Computed values

PBEsol predicts that the band of the O-H stretch of weakly hydrogen-bonded OH bonded to Si (one mode per cell) at the reacting site after the step Hf-O-H* + SiMe3(NMe2) → Hf-O-SiMe3* + HNMe2 (earlier: HfCl4 binds at O-H and loses Cl as HCl, then H2O replaces the grafted group's Cl with OH, releasing HCl (three times)) on α-cristobalite SiO2(101) with 4.9 single silanols per nm² (1.6 nm² cell) (remark: not checked against measurements; another conformer than in r2SCAN+rVV10; a dipole slope is far from the other methods'; the product may have lower forms; rough, from few k-points) has an infrared intensity per cell, sum of the two in-plane polarizations of 490 km/mol.